Calculated properties

1. ordered Hf₀.₅Zr₀.₅O₂ (Pc, monoclinic), O self-interstitial (Oᵢ), net spin 0 μB at charge 0 and 1 μB at charge -1: hybrid DFT (HSE06) (remark: a lower electronic state was found; one charge is never the lowest (negative U); the host also self-traps holes; from an extrapolated curve; such barriers missed their lab check, and real ones can be far lower) Marcus barrier for valence-band hole capture by the -1 charge state 0.02 eV